## Ta$_{3}$PtN (No. 221), lattice fixed to that of V$_{3}$PtN
PBEsol results
density of states within about 0.2 eV of the Fermi energy: 0.581 states/eV per atom